{"compound": "As3Co4SbTi4", "space_group": "P-43m", "system": "Ta_Ti center (site 1 of 2), substituted fraction x = 1/8", "method": "optB86b-vdW", "computed largest energy gap near the Fermi level [eV]": 1.186, "computed E_LUMO − E_HOMO [eV]": 0.000}